At the WC level, Cd1 O7 Si2 Sn1 [No. 5] (+1.5% biaxial strain in the (001) plane) shows a computed lowest direct band-gap energy E_dir of 2.554 eV.